First-principles data

Task: estimate the AM05 result for a neutral Mo-on-Nb antisite (next to 4 Mo and 4 Nb) in Nb2VMo (F-43m) (32-atom cell, from the pure elements) (remark: doubtful: it includes the strain energy of another functional's geometry).
Answer: formation energy -0.20 eV

Task: estimate the SevenNet-l3i5 (machine-learned potential) result for a neutral Si vacancy (site 5 of 6) in GeSi5 (R3) (48-atom cell, Si-rich).
Answer: formation energy 2.16 eV